When the reaction Ru(EtCp)(dmpd) → C14H19Ru* + H* (by C-H scission; Ru(EtCp)(dmpd) = (2,4-dimethylpentadienyl)(ethylcyclopentadienyl)ruthenium) on pristine Mo(110) (at a gas pressure of 10 Pa, in a 1.12 nm² simulation cell) is calculated with transition-state theory on optB88-vdW//r²SCAN+rVV10 (remark: r2SCAN+rVV10 missed its lab check on sticking probabilities; a lower path may exist), the common logarithm of the rate coefficient for the reverse process (per second) at 250 °C is 2.3 and the log10 γ (γ = reaction probability per collision) at 250 °C is 0.0.
When the reaction [C4H9O3P]H* + Ru(EtCp)2 → [C4H9O3P]Ru(EtCp)* + EtCpH (Ru(EtCp)2 = bis(ethylcyclopentadienyl)ruthenium) at a full inhibitor layer of butylphosphonic acid (bound by BuPO3H2 + OH* → PC4H10O3* + H2O; 3.8 per nm²), less one molecule per cell, on disordered RuO2 layer on Ru(0001), with 3.8 OH per nm² (a model of ruthenium's native oxide) (1.57 nm² cell, gas at 10 Pa) is calculated with transition-state theory on rev-vdW-DF2//r²SCAN+rVV10 (remark: not checked against measurements; from a constrained structure, not a true saddle; its electronic state is in doubt; one patch of a glass that a learned potential made; the reference layer relaxed to a lower form; with estimated vibrations), the Arrhenius activation energy of the surface reaction starting from the adsorbed state at 250 °C is 2.20 eV, the log10 of the surface reaction rate constant relative to the adsorbed state, k in s⁻¹, T = 250 °C is -7.7, the common logarithm of the rate coefficient for the reverse process (per second) at 250 °C is 3.7 and the log10 γ (γ = reaction probability per collision) at 250 °C is -19.5.
We ran HSE06-D3(BJ)//r²SCAN+rVV10 on the reaction N-H* + Al(iBu)3 → N-Al(iBu)2* + isobutane (Al(iBu)3 = triisobutylaluminium) on amorphous Si3N4 with 4.3 NH2 and 4.3 NH per nm² (2.33 nm² cell) (remark: not checked against measurements; its edge-sharing tetrahedra may be unusually reactive; one patch of a glass that a learned potential made; the slab has a lower form) and found that its energy of the adsorbed products relative to the separated reactants is -3.07 eV, its reaction energy to the fully separated products, referenced to the separated reactants is -2.59 eV, its reaction energy from the separated reactants to the separated products, with the surface annealed is -2.69 eV and its desorption energy of the gaseous by-product is 0.48 eV.
When the reaction O-H* + Mo(NtBu)2(NMe2)2 → O-Mo(NtBu)2(NMe2)* + HNMe2 (Mo(NtBu)2(NMe2)2 = bis(tert-butylimido)bis(dimethylamido)molybdenum) on (0001) surface of wurtzite CoO bearing 5.7 bridging OH groups per square nanometre, representing cobalt native oxide (simulation cell cross-section 1.40 nm²) is calculated with r²SCAN+rVV10 (remark: this method missed its lab check on barriers), the activation barrier relative to the adsorbed state is 0.34 eV and the TS energy relative to separated reactants is -1.59 eV.
We ran r²SCAN+rVV10 on the reaction [C6H5N]H* + Hf(NMe2)4 → [C6H5N]Hf(NMe2)3* + HNMe2 (Hf(NMe2)4 = tetrakis(dimethylamido)hafnium) at a full inhibitor layer of aniline (bound by aniline → C6H6N* + ½ H2; 2.7 per nm²) on bare W(110) (1.48 nm² cell) (remark: not checked against measurements) and found that its TS energy relative to separated reactants is -0.02 eV, its activation barrier relative to the adsorbed state is 0.95 eV, its energy of the adsorbed products relative to the separated reactants is -1.01 eV and its reaction energy to the fully separated products, referenced to the separated reactants is -0.62 eV.
When the reaction O-H* + MoO2Cl2 → O-MoO2Cl* + HCl at a full inhibitor layer of phenylphosphonic acid (bound by PhPO3H2 + OH* → PC6H6O3* + H2O; 3.4 per nm²) on a-SiO2 slab with 4.1 surface OH per nm² (simulation cell cross-section 1.45 nm²) is calculated with r²SCAN+rVV10 (remark: a surface atom is drawn up, over an unknown barrier; an unconfirmed saddle; one patch of a glass that a learned potential made; the slab has a lower form), the r‡(H–Cl) for the reacting atoms is 1.83 angstrom, the r‡(Mo–O) for the reacting atoms is 2.17 angstrom, the r‡(O–H) for the reacting atoms is 1.05 angstrom and the r‡(Mo–Cl) for the reacting atoms is 3.31 angstrom.
We ran r²SCAN+rVV10 on bis(ethylcyclopentadienyl)ruthenium adsorbed on a full inhibitor layer of butanethiol (bound by BuSH + OH* → C4H9S* + H2O; 5.8 per nm²), less one molecule per cell, on hydroxylated hexagonal La2O3(0001) (10.0 OH/nm²) (simulation cell cross-section 1.20 nm²) (remark: not checked against measurements; the slab has a lower form; the surface has many forms, and lower ones may exist) and found that its non-dissociative adsorption energy (negative if bound) is -0.80 eV.
We ran HSE06-D3(BJ)//r²SCAN+rVV10 on the reaction Mo(C6H6)* + H2 → MoH(C6H6)* + H* (with that H on an atom that held the fragment) on amorphous WO3 with 4.1 OH per nm² (a model of tungsten's native oxide), carrying the product of Mo(C6H6)2 → Mo(C6H6)* + C6H6 (simulation cell cross-section 1.46 nm²) (remark: not checked against measurements; one patch of a glass that a learned potential made; the precursor's own reaction is doubtful) and found that its energy of the adsorbed products relative to the separated reactants is 0.58 eV.